fluorine-terminated m-ZrO2(-111) with a F surface density of 18.0 nm⁻², reaction ZrH* + 3 F* → Zr vacancy + ZrHF3(g) at a top Zr atom (originally bonded to 6 F; already out on the surface, 6.4 Å from its lattice site), 1.33 nm² cell of a rebuilt version of the surface by ωB97M-V//r²SCAN+rVV10 (remark: not checked against measurements; includes a rearrangement of the surface; the surface has many rebuilt forms, and lower ones may exist; the surface is metastable, as it has a lower form) → desorption energy (E_des) of the etch product 2.61 eV